Simulation summary

Crystal & Case & Theory & Remark & Result \\
\hline
methylated amorphous SiO2 (a model of SiOCH), with 2.8 Si-CH3 and 1.4 OH per nm², carrying the product of O-H* + Mo(NtBu)2(NMe2)2 → O-Mo(NtBu)2(NMe2)* + HNMe2 & reaction Mo(NtBu)2(NMe2)* + H2 → MoH(NtBu)(NHtBu)(NMe2)*, lateral cell area 1.45 nm², under 10 Pa of gas & transition-state theory on ωB97M-V//r²SCAN+rVV10 & not checked against measurements; one patch of a glass that a learned potential made; the product can fall back, so it assumes a further step that takes 1 s; the reference surface relaxed to a lower form; the slab may have a lower form; with estimated vibrations & log10 of the site-normalised net rate (s⁻¹) at 150 °C, parallel reactions not considered -17.1; log10 of the site-normalised net rate (s⁻¹) at 250 °C, parallel reactions not considered -13.4; log10 of the site-normalised net rate (s⁻¹) at 350 °C, parallel reactions not considered -11.0; log10 of the site-normalised net rate (s⁻¹) at 450 °C, parallel reactions not considered -10.7 \\
bare (0001) face of ruthenium & reaction Ru(tmm)(CO)3 → Ru(tmm)(CO)2* + CO* (Ru(tmm)(CO)3 = tricarbonyl(trimethylenemethane)ruthenium) at a full inhibitor layer of acetic acid (bound by AcOH → C2H3O2* + ½ H2; 7.6 per nm²), less one molecule per cell,, lateral cell area 1.57 nm², under 10 Pa of gas & transition-state theory on optB88-vdW//r²SCAN+rVV10 & not checked against measurements; from a constrained structure, not a true saddle; the final products' energy is unknown; the inhibitors move aside, over an unknown barrier; with estimated vibrations & log10 of the site-normalised net rate (s⁻¹) at 150 °C, parallel reactions not considered -33.2; log10 of the site-normalised net rate (s⁻¹) at 250 °C, parallel reactions not considered -27.1; log10 of the site-normalised net rate (s⁻¹) at 350 °C, parallel reactions not considered -22.9 \\